First-principles data

## H-covered InN(000-1), reaction SiH2(g) + H* → SiH3* (insertion in a surface bond) at a surface N atom, H on three top atoms in four, 1.30 nm² cell
r2SCAN+rVV10 results
ZPE correction to the activation barrier, relative to the adsorbed state: -0.19 eV

## fluorinated alpha-Al2O3(0001), 15.3 F/nm², ligand transfer F* + SiCl(CH3)3 → Cl* + SiF(CH3)3, which hands Cl to a top Al atom (originally bonded to 3 O and 3 F), 1.37 nm² cell
r2SCAN+rVV10 results
ZPE correction to the activation energy from the adsorbed state: -0.04 eV
zero-point energy correction to the transition-state energy, relative to the separated reactants: -0.03 eV
zero-point correction to the adsorption energy before reaction: 0 eV